According to BEEF-vdW on rev-vdW-DF2 geometries, an ordered monolayer of the carboxylic acid C13H10O2 (R-COOH → RCOO* + H*, R = biphenyl-4-yl, H* on a surface anion) on uncoated GaN(10-10) substrate (3.04 molecules per square nanometre, with 1 in the computational cell) (remark: this kind of calculation missed its lab check; such changes were mostly too negative) has a change in work function on coating (the step in the vacuum level, with no band bending) of -1.44 eV.